Computed values

Task: estimate the r²SCAN result for tetragonal LiLa2CoO6 (I4/m, no. 87).
Answer: mass density 6.59 g/cc, energy above the convex hull of competing phases -8 meV/atom and cohesion energy 5.71 eV atom⁻¹

Q: What does r²SCAN give for monoclinic SmRu2Si2 (P21/m, no. 11)?
A: The G-modulus is 66 GPa and the elastic modulus (E) is 175 GPa.

Q: What does r²SCAN give for orthorhombic SrCo2Ga5 (Immm, no. 71)?
A: The V/N is 17.4 Å³ per atom.

Task: estimate the r²SCAN result for Sc2MoN4 (Pnma).
Answer: clamped-ion permittivity ε∞ computed with the r2SCAN functional 7.36

Q: What does r2SCAN+rVV10 give for tetragonal ZrSiBi (I4/mmm, no. 139)?
A: The heat of formation is -0.46 eV atom⁻¹.

Task: estimate the r²SCAN result for hexagonal Nb2S3(0001) surface (P-6m2, no. 187).
Answer: E_surf 0.05 J m⁻²

Task: estimate the r²SCAN result for hexagonal Fe6Sn2B (P-62m, no. 189).
Answer: heat of formation 0.09 eV atom⁻¹

Task: estimate the r²SCAN result for hexagonal Fe6AlGe (P-6m2, no. 187).
Answer: largest local moment 2.65 μ_B, saturation magnetic polarisation Js 1.80 T, unsigned degree of spin polarisation at EF 25 % and magnetic energy difference ΔE = E_other − EFM (lowest-energy other order) 58 meV per magnetic atom

Task: estimate the r2SCAN+D4 result for rhombohedral BiSb2As (R3m, no. 160).
Answer: bulk modulus B0 39 GPa

Task: estimate the LDA result for tetragonal V3RuSi8 (P4/mmm, no. 123).
Answer: heat of formation -0.55 eV atom⁻¹

Q: What does r2SCAN+rVV10 give for AgMnF9 (P-3)?
A: The heat of formation is -1.59 eV atom⁻¹.

Q: What does GGA-PBEsol give for orthorhombic TiCrCo2Si2 (Pmn21, no. 31)?
A: The V/N is 12.0 Å³ per atom.

Task: estimate the RPBE result for the (001) surface of Th3As5S (C2/m).
Answer: RPBE adsorption energy of O -0.02 eV

Task: estimate the r²SCAN result for tetragonal SrNdAlGeO6 (P42/m, no. 84) (remark: 4f levels left out).
Answer: calculated band gap Eg 4.35 eV

Q: What does HSE06 give for Na6SbP (I41/amd)?
A: The V/N is 23.5 Å³ per atom.

Task: estimate the r²SCAN result for orthorhombic Fe3Ir5 (Cmmm, no. 65).
Answer: charge-current spin polarization Pj (majority spin positive) 0.00 %, lowest intraband plasma frequency over all polarization directions 3.08 eV, largest plasma energy ħω_p along any direction 3.35 eV, electron mean free path–resistivity product λρ_0 13.9 10⁻¹⁶ Ω m², minimum ρλ over the transport axes 13.3 10⁻¹⁶ Ω m² and resistivity scaling figure of merit ρ0 × λ (worst axis) 14.9 10⁻¹⁶ Ω m²